Computed values

compound & space group & case & theory & remark & result \\
\hline
Br2 Ge3 I4 & P$\bar{3}$m1, #164 & -1% (0001) biaxial strain & optB88-vdW & - & volume 34.8 Å³ per atom \\
Lu1 O3 Y1 & P$\bar{3}$m1, #164 & - & DFT (PBEsol) & - & lowest optical phonon at the zone centre (negative if imaginary) 68.39 cm⁻¹; mean electronic relative permittivity 4.443; long-wavelength refractive index (mean over directions) 2.108 \\
C1 N2 V1 Zr2 & P3m1, #156 & - & DFT (PBE) & - & density 6.731 g/cm³; mean distance to the nearest neighbour 2.207 Å; lattice constant a 3.197 Å; lattice constant c 7.620 Å; mean distance from the V site to its 6 nearest neighbours 2.173 Å \\
Cu1 Ga1 Si1 & F$\bar{4}$3m, #216 & - & revPBE & - & calculated band gap 0.00 eV \\
HgZnSTe & R3m & - & MACE-MPA-0 (machine-learned potential) & - & volume 28.3 Å³ per atom \\
Bi2 Co1 Ni1 O6 & P4mm, #99 & uniaxial [001] strain of +2% & rev-vdW-DF2 & - & net moment 0.14 μB per atom \\
Ga1 In2 S1 Se2 & - & atomically thin sheet, uniaxial strain of +0.75% parallel to the shortest primitive vector & CHGNet 0.3.0 (machine-learned potential) & - & energy relative to the unstrained cell 0.112 meV/atom; uniaxial stress, positive in tension 0.106 N/m \\
Cu3 In1 O2 & Pmma, #51 & 4 GPa & DFT (r2SCAN) & - & longest distance from In to its first shell of neighbours 2.333 Å; change in volume -7.515 % \\
Hf1 O4 Sn1 & Cmmm, #65 & - & GW (G0W0 from PBEsol) & - & calculated smallest direct gap 3.977 eV \\
Pb1 Pt6 Sb1 & P4/mmm, #123 & - & MACE-MPA-0 (machine-learned potential) & - & shear modulus (Hill average) 24.68 GPa; Young's modulus (Hill average) 70.90 GPa; elastic constant C11 212.8 GPa; elastic constant C12 174.9 GPa; elastic constant C13 169.5 GPa; elastic constant C33 224.1 GPa \\
Hg3 Mg2 S1 Te4 & Cm, #8 & - & PET-MAD-S 1.6 (machine-learned potential) & without LO-TO splitting & top optical phonon 294 cm⁻¹ \\
W2MoO9 & P-3m1 & - & DFT (r2SCAN) & doubtful & mean electron mass 0.24 electron masses \\
Al1 Ga1 N3 Sc1 & I4mm, #107 & - & DFT (PBE) & - & calculated band gap 0.81 eV \\
Cu1 In2 Li1 S4 & I$\bar{4}$, #82 & - & PBE0+D4 & - & calculated band gap 2.52 eV \\
SrAgSH & P4/nmm & on the lattice of SrAgSF & LAK & doubtful & hole mass (harmonic mean over directions) 1.175 m_e \\
C5 Mo2 Si3 & P3m1, #156 & - & DFT-LDA & - & calculated band gap 0.00 eV \\